Relaxed structures from a DFT study of Fe on Zr's site in free-standing monolayer 1T-ZrSe2

They can include metastable forms and reference structures, such as a clean host or a free molecule. Learned potentials proposed many of the starting structures, and made any amorphous part.

A slab (FeSe72Zr35, charge -2, net moment 4 μB), relaxed in rev-vdW-DF2:
108
Lattice="22.6628 0 0 -11.3314 19.6266 0 0 0 19" pbc="T T F"
Se 1.83 1.057 7.936
Se 5.653 1.07 7.9
Se 9.438 1.068 7.906
Se 13.224 1.068 7.906
Se 17.011 1.07 7.901
Se 20.832 1.057 7.937
Se 0 4.371 7.916
Se 3.754 4.361 7.899
Se 7.546 4.358 7.876
Se 11.331 4.354 7.874
Se 15.117 4.357 7.877
Se 18.909 4.361 7.9
Se -1.871 7.636 7.946
Se 1.87 7.636 7.946
Se 5.645 7.64 7.907
Se 9.436 7.637 7.875
Se 13.226 7.636 7.875
Se 17.018 7.64 7.907
Se -3.76 10.913 7.946
Se 3.761 10.912 7.946
Se 7.537 10.918 7.907
Se 11.331 10.912 7.876
Se 15.125 10.918 7.907
Se -5.653 14.188 7.947
Se 5.652 14.188 7.947
Se 9.431 14.195 7.899
Se 13.231 14.195 7.898
Se -7.544 17.44 7.916
Se -3.782 17.427 7.947
Se 0 17.425 7.947
Se 3.781 17.427 7.948
Se 7.544 17.44 7.917
Se 11.331 17.508 7.937
Se 0 10.906 7.968
Se -1.885 14.172 7.969
Se 1.885 14.172 7.969
Zr 5.627 3.248 9.447
Zr 17.034 3.25 9.448
Zr 11.332 6.541 9.444
Zr 11.331 13.127 9.446
Fe 0 0.004 9.501
Zr 3.677 -0.002 9.5
Zr 7.508 0 9.5
Zr 11.331 0 9.498
Zr 15.155 0 9.5
Zr 18.985 0 9.501
Zr -1.842 3.188 9.499
Zr 1.841 3.188 9.498
Zr 9.43 3.26 9.452
Zr 13.232 3.259 9.453
Zr -3.755 6.504 9.5
Zr 0 6.499 9.55
Zr 3.756 6.504 9.499
Zr 7.54 6.536 9.455
Zr 15.122 6.537 9.455
Zr -5.666 9.813 9.5
Zr -1.891 9.798 9.545
Zr 1.891 9.797 9.545
Zr 5.666 9.813 9.5
Zr 9.44 9.827 9.454
Zr 13.222 9.829 9.454
Zr -7.576 13.123 9.499
Zr -3.792 13.089 9.546
Zr 3.791 13.09 9.545
Zr 7.576 13.122 9.499
Zr -9.491 16.438 9.498
Zr -1.9 16.365 9.547
Zr 1.9 16.366 9.547
Zr 9.49 16.439 9.499
Zr 0 13.084 9.556
Zr -5.702 16.377 9.552
Zr 5.702 16.377 9.552
Se 9.446 5.452 11.031
Se 13.217 5.453 11.032
Se 11.331 8.719 11.031
Se 0 2.113 11.06
Se 3.786 2.185 11.082
Se 7.549 2.198 11.052
Se 11.331 2.2 11.052
Se 15.114 2.198 11.053
Se 18.877 2.185 11.083
Se -1.9 5.43 11.099
Se 1.899 5.43 11.098
Se 5.678 5.438 11.052
Se 16.984 5.438 11.053
Se -3.794 8.708 11.092
Se 0 8.713 11.122
Se 3.794 8.708 11.092
Se 7.572 8.713 11.053
Se 15.091 8.713 11.053
Se -5.687 11.987 11.092
Se -1.896 11.989 11.125
Se 1.896 11.989 11.125
Se 5.687 11.987 11.092
Se 9.461 11.991 11.051
Se 13.201 11.99 11.051
Se -7.578 15.266 11.099
Se -3.785 15.268 11.124
Se 0 15.271 11.126
Se 3.785 15.268 11.124
Se 7.577 15.266 11.099
Se 11.332 15.254 11.081
Se -9.5 18.567 11.063
Se -5.678 18.556 11.1
Se -1.892 18.558 11.092
Se 1.892 18.558 11.092
Se 5.677 18.556 11.101
Se 9.5 18.567 11.064
